Computed values

the reaction cyclo[C(CCH3)CCHCHCH]* → cyclo[C(CCH2)CCHCHCH]* + H* on Si-terminated NiSi2(111) was studied in optB88-vdW//rev-vdW-DF2 (remark: not checked against measurements), where its ΔEr (each adsorbed species calculated separately) equals 0.46 eV. the reaction TaCp(CO)2* → TaCp(CO)* + CO* on Si-terminated TaSi2(10-12) was studied in optB88-vdW//rev-vdW-DF2 (remark: this method puts whole depositions too far uphill; the surface itself rearranges), where its ΔEr (each adsorbed species calculated separately) equals -0.49 eV. the reaction OBO* → BO* + O* on Mo(321) was studied in r²SCAN+rVV10//rev-vdW-DF2 (remark: not checked against measurements), where its ΔEr (each adsorbed species calculated separately) equals -0.21 eV. the reaction C2H4* + O* → CH2CH* + OH* on the Rh(111) surface was studied in r²SCAN+rVV10//rev-vdW-DF2 (remark: not checked against measurements; the slab's lower magnetic state isn't used), where its ΔEr (each adsorbed species calculated separately) equals 0.11 eV. The etch step (*Si)SiCl3 + H(g) → *Si• + SiHCl3(g) (H• breaking the last Si-Si back bond) on Si(111) with every top Si atom bearing a single H (1.15 nm² cell) was studied in HSE06-D3(BJ)//r²SCAN+rVV10 with a CCSD(T) cluster correction (remark: not checked against measurements), where its reaction energy ΔE = E(separated products) − E(separated reactants) equals -0.76 eV, its reaction energy to the adsorbed products, referenced to the separated reactants, excluding desorption equals -1.14 eV and its desorption energy (E_des) of the gas-phase product equals 0.38 eV. Within RPBE//rev-vdW-DF2, surface decomposition of SiHCH3* to SiCH3* + H* on the Si termination of NbSi2(10-12) (remark: not checked against measurements) is found to have a ΔEr (each adsorbed species calculated separately) of -0.35 eV. Within r²SCAN+rVV10//rev-vdW-DF2, formation of cyclo[C(CHCH)CH(O)CHCHCHCH]* and H* from cyclo[C(CHCH2)CH(O)CHCHCHCH]* on the Ru(10-15) facet (remark: not checked against measurements) is found to have a ΔEr (each adsorbed species calculated separately) of -0.19 eV. Within rev-vdW-DF2//r²SCAN+rVV10, the reaction Ru(chd)(CO)3 → Ru(chd)(CO)2* + CO (Ru(chd)(CO)3 = tricarbonyl(1,3-cyclohexadiene)ruthenium) at a full inhibitor layer of (dimethylamino)trimethylsilane (bound by SiMe3(NMe2) + H* → SiC3H9* + C2H7N; 0.7 per nm²) on methyl-functionalized amorphous SiO2 (model of SiOCH) with 2.8 Si-CH3/nm² and 1.4 OH/nm² (1.45 nm² cell) (remark: not checked against measurements; a product has no bond to the surface, and might desorb; one patch of a glass that a learned potential made; the slab may have a lower form) is found to have an energy change of reaction from isolated reactants to adsorbed products of 1.16 eV and a net reaction energy with reactants and products at infinite separation of 1.35 eV.